Simulation summary

At the r2SCAN+rVV10 level, the reaction O-GaMe2* + H2O + H2O → O-GaMe(OH)* + CH4 + H2O (co-reactant's ligand exchange; following O-H* + GaMe3 → O-GaMe2* + CH4; the grafted Ga is bonded to one O and one OH of the surface) on α-cristobalite SiO2(101) with single silanols (one OH per surface Si) at 4.9 per nm² (1.63 nm² simulation cell) shows a Bader charge of reacting Ga (TS) of 1.66 e and a Bader charge of reacting C (TS) of -0.53 e.

According to r2SCAN+rVV10, the reaction NH2* → NH* + H* (decomposition of an adsorbed fragment; the group's H moves to a surface N atom that is three or more bonds from its site, and its N atom bonds to a surface Ga atom that is two bonds from its site) at two bonded surface atoms (Ga-NH2 and N-H) on otherwise clean GaN(11-20) surface (1.14 nm² simulation cell) has a Bader charge of reacting Ga (TS) of 1.60 e and a Bader charge of reacting H (TS) of 0.50 e.